First-principles data

With r2SCAN shifted to the HSE06 gap, we obtain for Cs3Sm(PO4)2 [P-3m1] a RI at 589 nm (polarization ⊥ c) of 1.70 and a c-axis refractive index at 589 nm of 1.67.
With r2SCAN+U shifted to the HSE06 gap, we obtain for RaFe2F7 [P-1] a refractive index at 589 nm for light polarized at 44° to b of 1.61, a n (λ = 589 nm, E at 51° to a) of 1.62 and a n (λ = 589 nm, E at 40° to a) of 1.64.
Calculations on BaNd2BeO5 [P21/c] with r2SCAN shifted to the HSE06 gap yield an index of refraction for b-polarized light (589 nm) of 2.03, a n (λ = 589 nm, E at 11° to c) of 2.05 and a n (λ = 589 nm, E at 12° to a) of 2.07.
Calculations on Ag2SnTeS2 [Imm2] with r2SCAN+rVV10 shifted to the HSE06 gap yield a RI at 589 nm (along a) of 3.04, an index of refraction for b-polarized light (589 nm) of 3.18 and a c-axis refractive index at 589 nm of 3.18.
With r2SCAN+rVV10 shifted to the HSE06 gap, we obtain for AsPSe4 [C2/c] an index of refraction for b-polarized light (589 nm) of 3.00, a n (λ = 589 nm, E at 8° to c) of 3.55 and an index of refraction at 589 nm approximately perpendicular to the bc-plane of 4.56.
Calculations on YSiTe3 [P-31m] with r2SCAN+rVV10 shifted to the HSE06 gap yield a RI at 589 nm (polarization ⊥ c) of 3.56 and a c-axis refractive index at 589 nm of 3.06.
With r2SCAN shifted to the HSE06 gap, we obtain for YScCmSbO7 [Imma] a RI at 589 nm (along a) of 2.02, an index of refraction for b-polarized light (589 nm) of 2.01 and a c-axis refractive index at 589 nm of 2.01.
With r2SCAN shifted to the HSE06 gap, we obtain for Li3GaAl2O6 [C2/m] a refractive index along c* at a wavelength of 589 nm of 1.71, a RI at 589 nm (along a) of 1.75 and an index of refraction for b-polarized light (589 nm) of 1.75.